Calculated properties

amorphous gallium zinc oxide with an atomic Ga:Zn ratio of 2:1, O atom (bonded to 3 Ga and 1 Zn at 1.84 to 2.50 Å), defect-free, melt-quenched sample 5 by r²SCAN (remark: such values missed their lab check; a learned potential made the glass) → C_Q (e²qQ/h) of ¹⁷O 4.91 MHz, asymmetry η_Q of the quadrupole coupling tensor 0.62
gas-phase oxidative addition NbHCp2 + NH3 → NbH2(NH2)Cp2 by ωB97X-D3(BJ) → Hirshfeld charge q_Nb in reactant 1 0.39 e, separation between the N and H atoms of the second reactant's reacting bond 1.01 angstrom, Mayer bond order (MBO) of the reactive N–H bond in the second reactant 1.00, N Hirshfeld charge (reactant 2) -0.33 e
hydroxylated monoclinic HfO2(-111) surface (2.3 terminal OH/nm², 2.3 bridging OH/nm²), C atom (in a molecule with no bond to the surface; bonded to 3 C and Ru; one of 2 alike) of intact adsorbed Ru(EtCp)2, adsorption density 0.76 nm⁻² by r2SCAN+rVV10 → shortest C-C bond distance 1.43 angstrom, longest C–C bond length 1.50 angstrom, carbon–ruthenium bond length 2.18 angstrom, vertical distance above the highest heavy atom of the adsorbate-free surface 4.0 angstrom
alpha-Al2O3, interstitial Rh, energetically preferred configuration in each charge state by r²SCAN (remark: the supercell may bias an open shell's anisotropy; not checked against measurements) → minimum principal component of the elastic dipole tensor, charge state +2, Fermi level at the valence band maximum (positive for expansion) 16.2 eV, P_2 (principal elastic dipole components ordered P_1 ≤ P_2 ≤ P_3, positive = expansive), q = +2, E_F = E_VBM 19.9 eV, highest elastic dipole principal value for the defect with charge +2, Fermi level at the top of the valence band (expansion positive) 44.4 eV
anatase TiO2 supercell of 8 formula units with 1 Al substituting for Ti and 1 Cl for O, lowest-energy config. found, stress σ = 0, s.g. P1, ideal anatase axes a ≤ b by LDA (remark: the same calculation in r2SCAN+rVV10 missed its lab check; the cell is polar, so this may be a frozen ferroelectric's response) → soft-mode dielectric strength normalised to the sum over all polar phonons (E ∥ c) 0.16
SnS2 monolayer on a polar single-layer CuGaP2Se6 substrate, cells: √3×√3 on 1×1, rotation: 30°, strained to fit: polar layer, its dipole: away from SnS2, its contact side: without Cu by r2SCAN+rVV10 (remark: not checked against measurements) → minus the ionisation energy measured to the vacuum above, at Γ in the supercell's folded Brillouin zone -6.056 eV, layer 1 contribution to the VBM (layers counted from the bottom) 100 %, layer 2 contribution to the VBM (layers counted from the bottom) 0.00 %, conduction band minimum relative to the vacuum above, at M in the supercell's folded zone -5.147 eV, wavefunction weight on layer 1 from the bottom at the conduction band edge E_c 4 %, wavefunction weight on layer 2 from the bottom at the conduction band edge E_c 96 %
ZB GaAs, Pt dopant on a Ga site, charge +1, spin 1, about Cs symmetry, nucleus: As with 4 Ga at 2.45 to 2.46 Å, 6.2 Å from the atom with the most spin, mean of 2 alike, the lower in isotropic coupling's size of 2 such by HSE06 (remark: the ground state is unsure; sensitive to the k-mesh) → ⁷⁵As nuclear quadrupole coupling constant 11.2 MHz, asymmetry of the EFG tensor 0.78, Voronoi spin population of the atom 0.036 electrons, net s-electron spin within the atom's projector augmented-wave sphere 0.001 electrons, p-orbital spin population in the atom's PAW sphere 0.021 electrons
Ag [Fm-3m], free-standing 1.19 nm thick (111) film, 5 atomic layers, with 6.9 N atoms/nm² adsorbed in an ordered layer on the top face, 300 K, current along [10-1], by projection on atomic spheres by r²SCAN (remark: magnetic here, unlike the bulk, perhaps spuriously; functionals differ widely on its moments; the adsorbed layer is unstable against desorbing as molecules) → ballistic conductance projected onto the N adsorbate, normalized to the total 11.7 %, fraction of the ballistic conductance carried by layer 1 from the top 13.4 %, fraction of the ballistic conductance carried by layer 2 from the top 15.8 %, fraction of the ballistic conductance carried by layer 3 from the top 20.8 %, fraction of the ballistic conductance carried by layer 4 from the top 20.4 %, fraction of the ballistic conductance carried by layer 5 from the top 17.9 %
gas-phase protolysis Cu(dmap)2 + HN(CH3)2 → Cu(N(CH3)2)(dmap) + Hdmap, Hdmap: 1-dimethylamino-2-propanol, dmap: 1-dimethylamino-2-propoxide by transition-state theory with Eckart tunneling on r2SCAN-D4//ωB97X-D3(BJ) (remark: the same calculation in ωB97M-V missed its lab check on rates) → log₁₀ of the rate coefficient in cm³ molecule⁻¹ s⁻¹ at 100 °C in the high-pressure limit -20.7, log₁₀ of the rate coefficient in cm³ molecule⁻¹ s⁻¹ at 200 °C in the high-pressure limit -19.5, log₁₀ of the rate coefficient in cm³ molecule⁻¹ s⁻¹ at 300 °C in the high-pressure limit -18.8, log₁₀ of the rate coefficient in cm³ molecule⁻¹ s⁻¹ at 400 °C in the high-pressure limit -18.2
rhombohedral AlLaO3 [R-3c, No. 167], Hf dopant on an Al site adjacent to a Sr dopant on a La site, energetically preferred configuration in each charge state by HSE06 (remark: rough, as the host's stress is far from linear; not checked against measurements) → lowest eigenvalue of the elastic dipole tensor in charge state 0 (positive for lattice expansion) 18.6 eV, intermediate eigenvalue of the elastic dipole tensor in charge state 0 (positive for lattice expansion) 19.6 eV, elastic dipole tensor, max. principal value (q = 0, > 0 for expansion) 20.4 eV
calcium and tantalum co-doped HfO2, monoclinic P21/c polymorph, 6.25% and 12.5% of cation sites respectively, σ = 0, single SQS configuration, Hf26Ta4Ca2O64 by HSE06 → one third of the trace of the static dielectric tensor at fixed strain 17.9, minimum principal static dielectric constant (clamped, constant strain) 14.8, intermediate principal component of the static permittivity tensor (clamped) 18.6, maximum principal value of the clamped static dielectric tensor (constant strain) 20.3
V_O near the orthorhombic HfO2(100)/amorphous Al2O3 interface, 2.1 Å into the orthorhombic HfO2 from interface 2, at a site bonded to 3 Hf, Fermi level at the VBM of orthorhombic HfO2, against O2 molecules by HISS (remark: one site in one model; not checked against measurements) → defect formation energy in charge state +2 -2.17 eV, defect formation energy in charge state +1 2.11 eV, defect formation energy in charge state 0 6.71 eV, defect formation energy in charge state -1 12.88 eV, defect formation energy in charge state -2 18.76 eV
4H-SiC [P63mc, No. 186], Cl dopant on a C site adjacent to a Ti dopant on a Si site, energetically preferred configuration in each charge state by HSE06 (remark: not checked against measurements) → ΔE_form at ε_vol = -1.5% (hydrostatic), q = +3, E_F at VBM 312 meV, ΔE_form at ε_vol = +1.5% (hydrostatic), q = +3, E_F at VBM -307 meV, formation energy at -2% (001) biaxial strain relative to the unstrained crystal, charge state +3, Fermi level at the valence band maximum 1272 meV, formation energy at +2% (001) biaxial strain relative to the unstrained crystal, charge state +3, Fermi level at the valence band maximum -732 meV, ΔE_form (-1% strain, uniaxial stress ∥ [100], q = +3, E_F at VBM, most stable orientation) 400 meV, ΔE_form (+1% strain, uniaxial stress ∥ [100], q = +3, E_F at VBM, most stable orientation) -98 meV
amorphous oxide with a metal composition of In:Ga:Zn = 2:1:1, O atom (bonded to 1 In and 2 Ga at 1.82 to 2.11 Å), defect-free, melt-quenched sample 8 by HSE06 on r2SCAN geometries (remark: such values missed their lab check; a learned potential made the glass) → C_Q (e²qQ/h) of ¹⁷O 6.31 MHz
(101) surface of α-cristobalite SiO2 with 4.9 Q³ silanols/nm², band of the Si-O stretch of OH bonded to Si and Sn (one mode per cell) at the reacting site before the step Sn-O-H* + HfCl4 → Sn-O-HfCl3* + HCl (earlier: SnCl4 binds at O-H and loses Cl as HCl, then H2O replaces the grafted group's Cl with OH, releasing HCl (three times)), 1.6 nm² supercell by PBEsol (remark: not checked against measurements; rough, from few k-points) → in-plane infrared intensity I_x + I_y per cell 72 km/mol
amorphous gallium zinc oxide with an atomic Ga:Zn ratio of 1:5, 11 non-hydroxyl O atoms (those within 4 Å of the defect) at interstitial H (charge -1; as a hydroxyl; nearest metals Ga at 2.4 Å, Zn at 2.4 Å, Zn at 2.8 Å, Zn at 3.0 Å and Zn at 3.1 Å) by r²SCAN (remark: not checked against measurements; a learned potential made the glass; metals trap two of the electrons, and in HSE06 such forms are almost never as stable as charge +1; includes a lasting rearrangement of the glass; without the cell's charged background, about 0.2 eV higher per unit of positive charge) → mean O 1s binding energy shift in the initial-state approximation, relative to the same atoms without the defect -0.14 eV
(111)-oriented BaF2 surface, top Ba atom (originally bonded to 7 F) carrying 1 PMe3, surface unit cell of 1.48 nm² by r2SCAN+rVV10 → Bader charge of the Ba atom 1.71 e, combined Bader charge of the ligands 0.04 e, displacement of the Ba atom away from the surface 0.01 angstrom, shortest Ba–surface bond length 2.65 angstrom, number of surface bonds retained by the Ba atom 7
Sn–O bond cleavage in the Sn(OH)3–OIn(OH)2(H2O) cluster (model of oxides of In, Ga, Zn or Sn such as IGZO or ITO) by aqueous HF2⁻, with 3 extra explicit water molecules and 1 M etchant, route where the new group first attaches to the metal by PBE0-D3(BJ)/SMD//B3LYP-D4 (remark: this method missed its lab check; includes the metal's uptake of water; the metal may hold too few waters; forms with a further bridge, which can be much lower, were left out) → free energy of the pre-reaction complex with respect to the isolated reactants at 25 °C -74.7 kJ mol⁻¹, activation free energy from the separated reactants to the first transition state (Sn–F bond formation) at 25 °C -45.0 kJ mol⁻¹, Gibbs free energy change ΔG on going from the separated reactants to the second TS (Sn–F bond formation) at 25 °C -63.0 kJ mol⁻¹
unpassivated clean InSb(110) surface, reaction Zn(CH3)2(g) → ZnCH3* + CH3* (dissociative adsorption; ZnCH3 goes to the Sb atom and CH3 to the In atom) at two bonded surface atoms (bare In and bare Sb), surface cell area 1.80 nm² by r2SCAN+rVV10 (remark: not checked against measurements) → precursor-state adsorption energy before reaction (negative = bound) -0.74 eV, reaction energy relative to the separated reactants -0.87 eV
tantalum boride TaB2 [P6/mmm, No. 191], migration of the Ga interstitial by r²SCAN → Ga magnetic moment at the saddle point 0 μ_B, saddle-point relaxation volume 25.5 Å3, minimum Ga-B distance at the transition state 2.03 angstrom, minimum Ga-Ta distance at the transition state 2.50 angstrom
Li adatom on freestanding perfect graphene, biaxially stretched by 2% by rev-vdW-DF2 on r2SCAN+rVV10 geometries (remark: the same calculation in r2SCAN+rVV10 missed its lab check) → binding energy at the most stable site, relative to the free atom (positive = bound) 1.50 eV, transition-state energy for penetration relative to the free atom 5.12 eV
tantalum nitride TaN [P-62m, No. 189], migration of the Au interstitial by optB86b-vdW on r2SCAN geometries (remark: not checked against measurements; may not be converged with the cell's size) → highest saddle-point energy along the Au diffusion path relative to bulk Au 12.37 eV
monolayer ZrS2 on a polar monolayer of CuBiP2S6, √3×√3 on 1×1 cells, rotated by 30°, the polar layer strained to fit, as the polar layer's dipole switches from away from ZrS2 to toward it by rev-vdW-DF2 (remark: not checked against measurements) → area-normalized energy change -1.16 meV/Å², change in electrostatic potential difference (top vacuum minus bottom vacuum) 0.613 V, change in valence band alignment (VBM of ZrS2 referenced to the polar layer's VBM) -0.313 eV, change in the average electrostatic potential at the ZrS2 atoms relative to that at the polar-layer atoms 0.350 V
gaseous Hf(SiH3)(NMe2)3⁻, doublet, anion of: tris(dimethylamido)(silyl)hafnium by ωB97X-D3(BJ) (remark: the ion is at best metastable) → maximum bond angle θ(N-Hf-Si) 121 °